Calculated properties

| Crystal | Symmetry | System | Method | Remark | E_f [eV] |
|---|---|---|---|---|---|
| Cs2NaAsBr6 | Fm-3m, no. 225 | neutral native sodium interstitial, 30-atom supercell, referenced to the pure elements | PET-OMat-S (machine-learned potential) | - | -0.85 |
| YSiTe3 | - | neutral vacant silicon site in a sheet, 40-atom supercell, referenced to the pure elements | SevenNet-0+D3(BJ) (machine-learned potential) | doubtful | 1.09 |
| W2Mo3AlN6 | P3m1, no. 156 | neutral vacant tungsten site (site 1 of 2), 48-atom supercell, referenced to the pure elements | BLYP | doubtful: it includes the strain energy of another functional's geometry | 0.14 |
| Ca3PdAg2 | P4/mmm, no. 123 | neutral vacant calcium site (14-fold site), 24-atom supercell, referenced to the pure elements | DFT-HSE06 | doubtful: it includes the strain energy of another functional's geometry | 1.17 |
| AgCu2 | Fd-3m, no. 227 | neutral vacant silver site, Ag-rich limit, 24-atom supercell | DFT (LDA) | doubtful: it includes the strain energy of another functional's geometry | 1.71 |
| V6IrAu | Pm-3, no. 200 | neutral iridium-on-gold antisite, 32-atom supercell, referenced to the pure elements | PET-OMat-S (machine-learned potential) | - | -1.92 |
| Hf6PdAs2 | P31m, no. 157 | neutral native hafnium interstitial, 27-atom supercell, referenced to the pure elements | OFR2 | doubtful: it includes the strain energy of another functional's geometry | 3.53 |
| Sc4Zn3Si | R-3m | neutral Si-on-Zn antisite (next to 8 Sc and 6 Zn), 32-atom cell, from the pure elements | TM | doubtful: it includes the strain energy of another functional's geometry | -0.76 |
| MoPd5 | Cmmm | neutral Pd-on-Mo antisite, 36-atom cell, Mo-rich | DFT-HSE06 | doubtful: it includes the strain energy of another functional's geometry | -0.27 |
| CuAl7 | Fm-3m, no. 225 | neutral copper-on-aluminum antisite (next to 10 Al and 2 Cu), Al-rich limit, 64-atom supercell | rev-vdW-DF2 | doubtful: it includes the strain energy of another functional's geometry | -0.12 |
| KZrF5 | Immm, no. 71 | neutral oxygen interstitial, 28-atom supercell, referenced to the pure elements | DFT (LDA) | doubtful: it includes the strain energy of another functional's geometry | 1.79 |
| Zr3Ti3Au2 | Pmm2 | neutral Au vacancy (site 2 of 2), 32-atom cell, from the pure elements | MACE-MPA-0 (machine-learned potential) | - | 3.24 |
| Cs2PbCl2At2 | I4/mmm, no. 139 | neutral chlorine-on-astatine antisite, 35-atom supercell, referenced to the pure elements | PET-MAD-S 1.6 (machine-learned potential) | - | -0.92 |
| TaCr3Al2C2 | P3m1, no. 156 | neutral vacant carbon site (next to 3 Cr and 3 Ta), 32-atom supercell, referenced to the pure elements | optB88-vdW | doubtful: it includes the strain energy of another functional's geometry | 1.20 |
| LuSb2O4Cl | P4/mmm | neutral Cl vacancy, 32-atom cell, from the pure elements | DFT-r2SCAN | - | 3.03 |
| ScFe2Pt9 | P4/mmm, no. 123 | neutral vacant platinum site (site 3 of 4), 24-atom supercell, referenced to the pure elements | MS1 | not the ground state; doubtful: it includes the strain energy of another functional's geometry | 2.10 |
| Hf3Zr4N7 | R3, no. 146 | neutral vacant zirconium site (site 1 of 2), 28-atom supercell, referenced to the pure elements | DFT-r2SCAN | doubtful | 1.88 |
| Hf3PtS8 | - | neutral vacant sulfur site (site 2 of 4) in a sheet, 36-atom supercell, referenced to the pure elements | r2SCAN+D3(BJ) | - | 3.06 |
| ZrIrGa5 | P4/mmm | neutral Ir-on-Ga antisite (11-fold site), 28-atom cell, from the pure elements | DFT-r2SCAN | - | -0.16 |
| Ir5GaAl4 | P4/mmm, no. 123 | neutral vacant aluminum site (site 2 of 2), 40-atom supercell, referenced to the pure elements | DFT (LDA) | doubtful: it includes the strain energy of another functional's geometry | 2.07 |
| lanthanum scandium oxide | P2_1/m, no. 11 | neutral scandium-on-lanthanum antisite, 30-atom supercell, referenced to the pure elements | vdW-DF-cx | doubtful: it includes the strain energy of another functional's geometry | 1.13 |
| MgHgZn4S6 | P3m1, no. 156 | neutral vacant zinc site (site 3 of 4), 36-atom supercell, referenced to the pure elements | SCAN+rVV10 | doubtful: it includes the strain energy of another functional's geometry | 4.50 |
| In2GaSb3 | P3m1, no. 156 | neutral indium-on-antimony antisite (site 4 of 6), 36-atom supercell, referenced to the pure elements | r2SCAN+rVV10 | doubtful | 1.44 |
| half-Heusler TiFeTe | - | neutral tellurium-on-iron antisite, 48-atom supercell, referenced to the pure elements | MACE-MPA-0 (machine-learned potential) | - | 3.69 |